DFT results

## amorphous In-Ga-Zn-O (In:Ga:Zn = 1:1:2), Zn atom (neighbours O at 1.93, 1.94, 1.97 and 2.07 Å; nearest metal Zn at 2.87 Å; 2.25 Å from the defect) at interstitial H (charge +1; as a hydroxyl; nearest metals Zn at 2.2 Å, Zn at 2.5 Å, Zn at 2.5 Å, In at 2.7 Å and Zn at 3.1 Å)
LAK ΔSCF on r2SCAN geometries results
remark: not checked against measurements; a learned potential made the glass; without the cell's charged background, about 0.2 eV higher per unit of positive charge
ΔBE(Zn 2p) relative to the Zn mean in the defect-free film: -0.19 eV

## bare RuAl(110), Cl atom (in ClGa; bonded to Ga) of reacted GaCl3 (split into ClGa (on Ru) and 2 × Cl (on Al and Ru)), coverage 1.00 per nm²
r2SCAN on r2SCAN+rVV10 geometries results
remark: other products may be lower
ground-state QTAIM charge of Cl: -0.55 e

## wurtzite Al0.75Sc0.25N with Ca on 2.08% of the cation sites and O on 2.08% of the anion sites, stress-free, one quasi-random Al35Sc12CaN47O cell, single domain
DFT-LDA results
remark: not checked against measurements
elastic stiffness C11: 315 GPa
elastic stiffness C12: 154 GPa
elastic stiffness C13: 136 GPa
elastic stiffness C33: 223 GPa
elastic stiffness C44: 99 GPa

## α-cristobalite SiO2(101) surface with 4.9 single silanol groups per nm², band of the symmetric C-H stretch of CH3 bonded to C (6 modes per cell) at the reacting site after the step O-H* + Mo(NtBu)2(NMe2)2 → O-Mo(NtBu)2(NMe2)* + HNMe2, simulation cell of 1.6 nm²
rev-vdW-DF2 results
remark: the product may have lower forms
mean length of the bonds involved in the stretch: 1.102 Å

## Cl on Al sites at the (211) twin boundary in θ-CuAl2, solute replacing Al at the GB plane, 0.74 nm² of boundary per solute atom
r2SCAN meta-GGA results
remark: not checked against measurements; the solute relaxes over 1 Å off that site
energy change on moving the solute from a substitutional site in bulk CuAl2 to the segregation site: -0.38 eV

## reaction 2 RuCl4(g) + 14 SiH3Cl(g) → Ru2Si3(s) + 11 SiCl2(g) + 21 H2(g)
RPBE//rev-vdW-DF2 results
remark: this method missed its lab check, putting depositions too far uphill
ΔE_elec of reaction: 2.21 eV
Gibbs free energy of reaction at 200 °C and 1 bar partial pressure of each gas: -8.17 eV
Gibbs free energy of reaction at 300 °C and 1 bar partial pressure of each gas: -10.08 eV
Gibbs free energy of reaction at 400 °C and 1 bar partial pressure of each gas: -12.02 eV

## pristine (100) surface of TiN, MoO2Cl2 adsorbed on a full inhibitor layer of CF3COOH (bound by CF3COOH → C2O2F3* + ½ H2; 5.6 per nm²), less one molecule per cell,, supercell area of 1.78 nm²
rev-vdW-DF2//r2SCAN+rVV10 results
remark: not checked against measurements
molecular adsorption energy, E(surface + molecule) − E(surface) − E(molecule): -1.30 eV

## single gas-phase pair of neutral Sc and Rb atoms, lowest-lying electronic state obtained
scalar-relativistic r2SCAN results
energy gap between the two lowest electronic configurations found at 2.8 Å: 0.32 eV
energy gap between the two lowest electronic configurations found at 3 Å: 0.24 eV

## diarsenic triselenide in C2/m, No. 12, Ru on the As site, 4i Wyckoff site, 6 Se neighbours, mean distance 2.68 Å
DD-RSH-CAM results
remark: may be too deep; less sure for a partly filled d or f shell; this method missed its lab check
transition level ε(0/-1) measured from the VBM: 0.57 eV
transition level ε(0/-1) measured down from the CBM: 0.37 eV

## SiC in P63mc, 4H polytype, in tension along [10-10], other stresses relaxed
r2SCAN meta-GGA results
Young's modulus E in the linear elastic regime: 503 GPa

## InGaZnO4 (amorphous), O atom (bonded to 2 In and 1 Ga; 3.13 Å from the defect) at interstitial H (charge -1; as a hydroxyl; nearest metals Ga at 2.4 Å, Ga at 2.6 Å, Zn at 2.9 Å, In at 2.9 Å and Zn at 3.0 Å)
HSE06 on r2SCAN geometries results
remark: such values missed their lab check; a learned potential made the glass; it may ionize in a larger cell; metals trap two of the electrons, and in HSE06 such forms are almost never as stable as charge +1; includes a lasting rearrangement of the glass
¹⁷O quadrupole coupling constant (C_Q): 4.96 MHz

## gaseous PH(NMe2)⁻, anion of: (dimethylamido)hydridophosphorus
ωB97M-V//ωB97X-D3(BJ) results
multiplicity of the most stable spin state: 1

## gaseous IrBr2, name: iridium dibromide
B2GP-PLYP-D3(BJ)//ωB97X-D3(BJ) results
remark: not checked against measurements; a ground state's spin is unsure
adiabatic ionization energy (AIE): 9.51 eV

## SiH2/C54-TiSi2(001), clean surface, undissociated, 0.64 molecules/nm²
rev-vdW-DF2 results
remark: the thin slab distorts; the surface is metastable, as it has a lower form
minimum Si-Ti distance between adsorbate Si and surface Ti: 2.67 Å

## single oxygen vacancy with 2 extra H near the amorphous SiO2/amorphous InGaZnO4 heterointerface (model 2), in the amorphous InGaZnO4, 3.2 Å away from interface 1
HSE06 hybrid DFT results
remark: one site in one model; a nearby site is lower; a lower state of another sort isn't counted; a lower structure may be missing; the passivant doesn't stay bonded at the defect; the defect moves or rebonds away from this site; an unsure charge correction; its depth differs with its charge; not checked against measurements
E_bind(2 H) referenced to free atoms, positive for binding, at E_F = E_V of a-InGaZnO4: 11.68 eV
binding energy of 2 H relative to free atoms (positive = bound), with the Fermi level at midgap of amorphous InGaZnO4: 9.05 eV

## Si(OH)3-NHBH2 (SiBN cluster model) + HF + H3O⁺ at TS1 of aqueous Si-N bond cleavage, 3 further explicit waters, etchant at 1 mol/L, its parts already together, associative path; at this point: Si-F forms and 3 H transfers
ωB97M-V/SMD//B3LYP-D4 results
Si(central)–N(leaving) Wiberg index: 0.69
IAO-derived charge of the silicon center: 1.90 e
partial charge on the leaving nitrogen from intrinsic atomic orbital analysis: -0.96 e
Wiberg index for the partially formed Si-F bond: 0.20

## Ag2BiO3 in Pnna, No. 52, r2SCAN-optimized geometry with lattice parameters a < b < c
PBEsol + Boltzmann transport with a constant mean free path results
remark: the same calculation in r2SCAN missed its lab check; its Fermi surface is small, so slight doping could change this greatly; so anisotropic that a polycrystal's value can lie far from the mean
ordinary low-field Hall coefficient R_H for B ∥ a at 295 K (negative for electrons): -327 ×10⁻¹⁰ m³/C
low-field Hall coefficient R_0 for H ∥ b at T = 295 K: -192 ×10⁻¹⁰ m³/C
low-field ordinary Hall coefficient R_H at 295 K for B ∥ c: 192 ×10⁻¹⁰ m³/C
295 K ordinary Hall coeff. (low field, avg. over directions, − for electrons, + for holes): -109 ×10⁻¹⁰ m³/C

## gas-phase reaction (LiH)2 → 2 LiH
PBE0-D3(BJ)//ωB97X-D3(BJ) results
remark: not checked against measurements
bond dissociation energy (BDE) at 0 K: 2.00 eV

## clean (0001) surface of cobalt, reaction CoCp2 → C10H9Co* + H* (by C-H scission; CoCp2 = bis(cyclopentadienyl)cobalt) at a full inhibitor layer of aniline (bound by aniline → C6H6N* + ½ H2; 2.0 per nm²), less one molecule per cell,, cell footprint 1.47 nm², gas pressure set to 10 Pa
transition-state theory on r2SCAN+rVV10 results
remark: not checked against measurements; an unconfirmed saddle; with estimated vibrations
log₁₀ of the Arrhenius prefactor for the surface reaction starting from the adsorbed state, in s⁻¹, at 250 °C: 11.2
log10 of the forward rate constant from the adsorbed state (s⁻¹) at 250 °C: 8.8

## aqueous-phase conversion of [Au(H2O)4]³⁺ to [Au(C2O4)(H2O)2]⁺ by uptake of C2O4²⁻ and loss of 2 H2O, ligand, in any protonation state: oxalate
r2SCAN-D4/SMD//B3LYP-D4 with no outer waters results
remark: the same calculation in ωB97M-V/SMD missed its lab check; the method's mean absolute error on like measurements is 8.8 log units
common logarithm of the equilibrium binding constant at 25 °C: 44.0

## proton bound to O at the head-to-tail 90° domain wall on (011) in polar orthorhombic (Pca21) HfO2, a twin that exchanges b and c, by the operation (a,c,b), charge +1, defect at (0.25, 0.75, 0.75) of the non-polar parent's cell, 3-fold O site, one defect per 74 Å² of wall, wall moving with oxygen staying in its cation tetrahedron
r2SCAN on r2SCAN+rVV10 geometries results
remark: not checked against measurements
total barrier to moving the same area of domain wall with no defect present: 0.064 eV

## wurtzite aluminium nitride in P6_3mc, No. 186, missing Al atom, charge -2, spin 1/2, about Cs symmetry, nucleus: Al with 4 N at 1.86 to 1.90 Å, 1.88 Å from the atom with the most spin
DD-PBE0 on HSE06 geometries results
²⁷Al C_Q: -5.00 MHz
Voronoi atomic spin population ρ: 0.003 electrons

## the gas-phase dissociative electron attachment e⁻ + 1,4-C6H4F2 → C6H3F2 (SMILES Fc1[c]cc(F)cc1) + H⁻, parent molecule: 1,4-difluorobenzene
r2SCAN-D4//ωB97X-D3(BJ) results
remark: not checked against measurements
thermochemical threshold at 0 K: 4.01 eV

## amorphous In-Ga-Zn-O (In:Ga:Zn = 10:1:1), O atom (neighbours Ga at 1.86 Å (which has 4 O), In at 2.08 Å (3 O), In at 2.10 Å (4 O); 3.23 Å from the defect) at an O vacancy holding one H (charge 0; as H on metal; the missing O was bonded to 3 In; nearest metals In at 2.1 Å, In at 2.1 Å, In at 3.1 Å, In at 3.7 Å and Ga at 3.7 Å)
HSE06 on r2SCAN geometries results
remark: a learned potential made the glass; it may ionize in a larger cell; this form is never the stable one in HSE06
s-orbital spin population in the atom's PAW sphere: 0.009 electrons
p-orbital spin population in the atom's PAW sphere: 0.034 electrons

## amorphous Ga-Zn-O with Ga:Zn = 1:1, Ga atom (bonded to 4 O at 1.83 to 1.92 Å) (the lower in coupling of 2 such), non-defective cell, melt-quench realization 2
r2SCAN with semicore states results
remark: such values missed their lab check; a learned potential made the glass
⁷¹Ga quadrupolar coupling constant C_Q: -7.4 MHz

## Zn/Si co-substituted wurtzite GaN with cation-site fractions of 12.5% Zn and 12.5% Si, stress-free, Ga36Zn6Si6N48 SQS supercell, one configuration
r2SCAN+rVV10 results
average Born dynamical charge of Ga transverse to the c axis: 2.66 e
mean c-axis Born effective charge of Ga: 2.79 e
average Born dynamical charge of Si transverse to the c axis: 3.16 e
mean c-axis Born effective charge of Si: 3.27 e
average Born dynamical charge of Zn transverse to the c axis: 1.88 e
mean c-axis Born effective charge of Zn: 2.02 e

## In- and Ta-codoped o-ZrO2 (Pca2₁), In at 6.25% and Ta at 6.25% of the cation sublattice, stress-free, Zr28In2Ta2O64 SQS supercell, one configuration
r2SCAN meta-GGA results
remark: not checked against measurements
theoretical band gap (counting any defect levels): 4.18 eV

## hydroxyl-covered wurtzite-type ZnO(0001) with 5.6 bridged OH groups per nm², band of the rock of CH3 bonded to Si (mixed with the antisymmetric Si-C stretch of CH3 bonded to Si; the 2nd highest in wavenumber of 3 such; 2 modes per cell) at the reacting site after the step O-H* + SiMe3(NMe2) → O-SiMe3* + HNMe2, simulation cell of 1.1 nm²
GGA-PBEsol results
remark: not checked against measurements; the slab has an unscreened polarization field; the product may have lower forms
out-of-plane IR intensity per cell: 1.5 km/mol

## gaseous CrCl3, name: chromium trichloride
binary-encounter-Bethe (BEB) theory on Hartree-Fock orbitals with an ωB97M-V threshold results
remark: not checked against measurements; its ionization threshold is unsure; Hartree-Fock's electronic state may differ from DFT's
peak value of the total electron ionisation cross-section Q_ion: 11.6 Å²
energy of the electron-impact ionisation cross-section maximum: 74 eV

## single gas-phase pair of neutral O and Zr atoms, lowest-lying state found, measured from the free-atom dissociation limit
scalar-relativistic r2SCAN results
remark: not checked against measurements; r2SCAN's free Zr atom has a configuration that isn't the lowest in CCSD(T)
energy relative to the separated atoms at R = 0.8 Å: 122.0 eV
energy relative to the separated atoms at R = 0.9 Å: 67.40 eV
energy relative to the separated atoms at R = 1 Å: 36.09 eV
energy relative to the separated atoms at R = 1.1 Å: 17.87 eV
energy relative to the separated atoms at R = 1.2 Å: 6.920 eV
energy relative to the separated atoms at R = 1.3 Å: 0.171 eV

## c-elemental silicon, complex formed by substitutional C and a Cu interstitial, total spin moment of 0 μB in the +1 charge state and 1 μB in the 0 charge state
HSE06 hybrid DFT results
remark: one charge is never the lowest (negative U); the pair isn't bound at some charges; such barriers missed their lab check, and real ones can be far lower
non-radiative electron-capture barrier by Marcus theory, starting from charge state +1: 0.11 eV

## the aqueous cleavage of the Si-N bond of Si(NH2)2-NH in the ring Si(NH2)2NH(SiH2NH)3 (a cluster model of silicon nitride) by HF, 3 further explicit waters, etchant at 1 mol/L, associative path
LC-ωPBE-D3(BJ)/SMD//B3LYP-D4 results
remark: this method missed its lab check
G_rel of the reactant complex (RC) at 25 °C, with the infinitely separated reactants set to zero: -0.4 kJ/mol
G_rel of the 1st TS (forming Si–F bond, 25 °C, zero at separated reactants): 14.6 kJ/mol
ΔG for forming the first intermediate, an adduct, from the separate reactants at 25 °C: -49.3 kJ/mol
Gibbs energy ΔG of the 2nd intermediate (addition complex) relative to the infinitely separated reactants at 25 °C: 9.1 kJ/mol
ΔG‡ for H transfer via TS3 measured from the separated reactants at 25 °C: 10.0 kJ/mol
ΔG(INT3, adduct) vs. separated reactants at 25 °C: 2.7 kJ/mol